Computed values

r2SCAN+rVV10 predicts that a slab model of the orthorhombic Pca21 HfO2 (111) surface (free-standing, 6 cation layers) (P ∥ c, 1 OH⁻ (positive face) and 1 H⁺ (negative face) per 45 Å² cell, with 2 Y in place of Hf and 1 missing O, dopants in the −P face's outermost cation layer) (remark: not checked against measurements; includes a lasting rearrangement of the host) has a mean effective coordination number of Y of 5.8, a mean bond length of Y of 2.272 Å, a mean Bader charge of Y of 2.24 e, a shortest distance from Y to Y of 3.51 Å, a shortest distance from Y to O vacancy of 1.85 Å and a mean change in the bond vectors far from the dopants of 0.00 Å.